Calculated properties

rev-vdW-DF2 gives RuF5(a) + SiH3(a) → RuF4(a) + SiH3F(a) on a Ru(0001) surface (remark: this method missed its lab check; a lower path, on which other bonds change too, may exist; a reactant or product has no intact minimum; further bonds break past the saddle) an activation energy relative to the separately adsorbed reactants of 0.87 eV.

RPBE//rev-vdW-DF2 gives the reaction Mo(N(CH3)2)* + O* → Mo(CH3NCH2)* + OH* on Mo(111) an activation energy relative to the separately adsorbed reactants of 1.04 eV.

optB88-vdW//rev-vdW-DF2 gives the reaction Ir(MeCp)(chd)* + H* → Ir(chd)* + MeCpH* on Ir(111) (MeCpH: 1-methylcyclopentadiene, chd: 1,3-cyclohexadiene) (remark: the same calculation in rev-vdW-DF2 missed its lab check; only an estimate, as no saddle converged) an activation energy relative to the separately adsorbed reactants of 1.10 eV.

r2SCAN+rVV10//rev-vdW-DF2 predicts that the Ti(NH)Cl₃* + H* → Ti(NH)Cl₂* + HCl* step on the (100) surface of TiN with mixed N/Ti termination (remark: the same calculation in rev-vdW-DF2 missed its lab check; only an estimate, as no saddle converged; a reactant or product has no intact minimum) has an activation energy relative to the separately adsorbed reactants of 3.15 eV.

rev-vdW-DF2 predicts that the step Si₃H₈* + I* → SiH₃SiH₂SiH₂* + HI* on the Si-terminated (112) facet of the tetragonal phase of MoSi₂ (remark: this method missed its lab check) has an activation energy relative to the separately adsorbed reactants of 1.14 eV.

optB88-vdW//rev-vdW-DF2 predicts that the reaction TiCl4* + SiI3* → TiCl3* + SiClI3* on Si-terminated C49-TiSi2(021) (axes a < c < b) (remark: the same calculation in rev-vdW-DF2 missed its lab check; the surface itself rearranges; an adsorbate has partly split; close to its periodic image, so may depend on the cell's size; DFT didn't follow the whole path) has an activation energy relative to the separately adsorbed reactants of 0.31 eV.

optB88-vdW//rev-vdW-DF2 gives the reaction Rh(cod)(Cp)* + H* → Rh(cod)* + CpH* on Rh(111) (cod: 1,5-cyclooctadiene) (remark: the same calculation in rev-vdW-DF2 missed its lab check; the path may rise further; only an estimate, as no saddle converged) an activation energy relative to the separately adsorbed reactants of 0.95 eV.

RPBE//rev-vdW-DF2 predicts that the formation of CH₃C(O)CHC(CH₂)O* + OH* from acac* + O* on the Co(0001) facet (acac: acetylacetonate) (remark: the barrier may be too low, as DFT didn't follow the whole path) has an activation energy relative to the separately adsorbed reactants of 1.11 eV.